Q: What does MEAM (force field) give for Mn$_3$Ni$_5$ (Cmmm) (remark: doubtful: it relaxed to a cell whose proportions differ from the given one's by over 8%; without LO-TO splitting)?
A: The highest zone-center phonon frequency is 296 cm⁻¹.

Q: What does N12 give for MnGe4Te5 (I4) (remark: not the ground state; without LO-TO splitting)?
A: The highest zone-center phonon frequency is 139 cm⁻¹.

Task: estimate the PET-OMat-S (machine-learned potential) result for Cr$_3$Pd$_5$Pt$_2$ (P4/mmm) (remark: without LO-TO splitting).
Answer: highest zone-center phonon frequency 263 cm⁻¹

Task: estimate the HSE06 result for PSb$_2$Sc$_4$Se (P4/mmm) (remark: without LO-TO splitting).
Answer: highest zone-center phonon frequency 279 cm⁻¹

Q: What does PET-OMat-S (machine-learned potential) give for Fe$_2$NiPb (P4/mmm) (remark: without LO-TO splitting)?
A: The highest zone-center phonon frequency is 221 cm⁻¹.

Q: What does MACE-MPA-0 (machine-learned potential) give for FeInRuTa (F$\bar{4}$3m) (remark: without LO-TO splitting)?
A: The highest zone-center phonon frequency is 231 cm⁻¹.

Q: What does PET-MAD-S 1.6 (machine-learned potential) give for Ca$_2$InLaSi (I4mm) (remark: without LO-TO splitting)?
A: The highest zone-center phonon frequency is 315 cm⁻¹.

Q: What does LDA give for FePt$_4$Zn (P4/mmm) (remark: without LO-TO splitting)?
A: The highest zone-center phonon frequency is 267 cm⁻¹.

Task: estimate the PET-OMat-S (machine-learned potential) result for LaNiRuSn$_2$ (P4/nmm) (remark: without LO-TO splitting).
Answer: highest zone-center phonon frequency 222 cm⁻¹

Q: What does SevenNet-0 (machine-learned potential) give for Co$_4$NiRh$_3$ (Pmm2) (remark: without LO-TO splitting)?
A: The highest zone-center phonon frequency is 259 cm⁻¹.

Q: What does PET-OMat-S (machine-learned potential) give for CoMn$_6$Ni$_4$Pt (Amm2) (remark: without LO-TO splitting)?
A: The highest zone-center phonon frequency is 273 cm⁻¹.

Task: estimate the PBEsol result for AlPZr$_3$ (Cmcm) (remark: without LO-TO splitting).
Answer: highest zone-center phonon frequency 458 cm⁻¹

Task: estimate the PBEsol result for AuCaHg$_3$ (I4mm) (remark: without LO-TO splitting).
Answer: highest zone-center phonon frequency 143 cm⁻¹

Q: What does BEEF-vdW give for Cl$_4$GeLi$_2$ (I4/mmm) (remark: without LO-TO splitting)?
A: The highest zone-center phonon frequency is 435 cm⁻¹.

Task: estimate the MACE-MPA-0 (machine-learned potential) result for Ca$_4$MgSe$_5$ (R$\bar{3}$m) (remark: without LO-TO splitting).
Answer: highest zone-center phonon frequency 278 cm⁻¹

Q: What does MACE-MPA-0 (machine-learned potential) give for SrIn6Zn4 (P-6m2) (remark: without LO-TO splitting)?
A: The highest zone-center phonon frequency is 133 cm⁻¹.

Task: estimate the WC result for Ca$_4$MgSr (P4/mmm) (remark: without LO-TO splitting).
Answer: highest zone-center phonon frequency 205 cm⁻¹

Task: estimate the MACE-MPA-0 (machine-learned potential) result for SrCr7O12 (Im-3) (remark: without LO-TO splitting).
Answer: highest zone-center phonon frequency 495 cm⁻¹

Task: estimate the Stillinger-Weber (force field) result for Cd3HgZn4S8 (R3m) (remark: without LO-TO splitting).
Answer: highest zone-center phonon frequency 451 cm⁻¹

Task: estimate the EAM (force field) result for Cu$_2$FeNi$_4$ (C2/m) (remark: without LO-TO splitting).
Answer: highest zone-center phonon frequency 281 cm⁻¹

Q: What does PET-OMat-S (machine-learned potential) give for PtSr$_2$Zn (P2$_1$/m) (remark: without LO-TO splitting)?
A: The highest zone-center phonon frequency is 154 cm⁻¹.

Task: estimate the SevenNet-l3i5 (machine-learned potential) result for Ge$_2$LaNiSn (I4mm) (remark: without LO-TO splitting).
Answer: highest zone-center phonon frequency 255 cm⁻¹

Task: estimate the PBEsol result for AuC$_2$GeW$_4$ (P$\bar{6}$m2) (remark: without LO-TO splitting).
Answer: highest zone-center phonon frequency 659 cm⁻¹

Q: What does LDA give for CaGe$_2$IrV (I$\bar{4}$m2) (remark: without LO-TO splitting)?
A: The highest zone-center phonon frequency is 300 cm⁻¹.

Task: estimate the Stillinger-Weber (force field) result for CdHg4S2Se3 (Imm2) (remark: without LO-TO splitting).
Answer: highest zone-center phonon frequency 341 cm⁻¹

Q: What does r²SCAN+D3(BJ) give for C7H9NO2S (P1) (at 2 GPa) (remark: without LO-TO splitting)?
A: The highest zone-center phonon frequency is 3525 cm⁻¹.

Q: What does PBEsol give for Fe6GaGe (P4/mmm) (remark: without LO-TO splitting)?
A: The highest zone-center phonon frequency is 296 cm⁻¹.

Q: What does PBEsol give for AlB2-type MgB2 (P6/mmm) (remark: without LO-TO splitting)?
A: The highest zone-center phonon frequency is 692 cm⁻¹.

Task: estimate the MACE-MPA-0 (machine-learned potential) result for FePd3Ag (Cmcm) (remark: without LO-TO splitting).
Answer: highest zone-center phonon frequency 198 cm⁻¹

Task: estimate the MACE-MPA-0 (machine-learned potential) result for Ca5Bi2OSe (P4/mmm) (remark: without LO-TO splitting).
Answer: highest zone-center phonon frequency 303 cm⁻¹

Q: What does PBEsol give for Al$_4$AsGaN$_2$P$_4$ (Cm) (remark: without LO-TO splitting)?
A: The highest zone-center phonon frequency is 803 cm⁻¹.

Task: estimate the PET-OMAD-S (machine-learned potential) result for Ag$_4$Pd$_5$ (C2/m) (remark: without LO-TO splitting).
Answer: highest zone-center phonon frequency 196 cm⁻¹